Computed values

Rh(CH₂CHCH₂)(CH₂CHCH)(ads) on RhAl(110) with Al/Rh termination by rev-vdW-DF2 => shortest bond from adsorbate Rh to surface Al 2.40 Å, shortest bond from adsorbate Rh to surface Rh 2.74 Å, shortest bond from adsorbate C to surface Rh 2.13 Å, longest Rh-C bond length within the adsorbate 2.30 Å, longest C-C bond length within the adsorbate 1.46 Å